| Compound | System | Method | Remark | Ce segregation energy relative to the film center, negative when favorable [eV per Ce] |
|---|---|---|---|---|
| vacuum-separated Hf0.5Zr0.5O2 (100) slab containing 6 cation planes and constructed from the non-centrosymmetric orthorhombic structure (space group Pca2_1) | polar axis c, Hf and Zr in alternate planes, 1×2 cell, bare, doped with 1 Ce for Hf per 51 Å² cell, dopants in the second cation layer at the face with the lower vacuum level before doping | PBEsol on r2SCAN+rVV10 geometries | the same calculation in r2SCAN+rVV10 missed its lab check | -0.071 |